Compound & Symmetry & Method & C_abs/V of a small sphere in water (400–700 nm) [μm²/μm³] & C_abs/V of a small sphere in water (700–1350 nm) [μm²/μm³] \\
\hline
Au7Ga & Fm-3m & r²SCAN & 25 & 2.7 \\
CaMgPt intermetallic & Pnma & r²SCAN & 25 & 5.7 \\
Mg4Pd intermetallic & I41/a & r²SCAN & 12 & 1.7 \\
Fe2IrGa intermetallic & P4/mmm & r²SCAN & 15 & 3.7 \\
SrLaMg2Rh & P4/mmm & r²SCAN & 23 & 10 \\
Sr2PtCuIn4 & Amm2 & r²SCAN & 18 & 6.0 \\
Sr2Ir2In intermetallic & Immm & r²SCAN & 17 & 5.8 \\
Ta5Nb6Sb (tantalum niobium antimonide) & Immm & r²SCAN & 14 & 3.9 \\
Pd4CuIn3 & P4/mmm & r²SCAN & 31 & 3.7 \\
HfRhCu & Cmcm & r²SCAN & 15 & 5.8 \\
Cu12Au3Zn intermetallic & P4/mmm & r²SCAN & 29 & 1.1 \\
BaPd2AuP (barium palladium gold phosphide) & P4/nmm & r²SCAN & 18 & 6.9 \\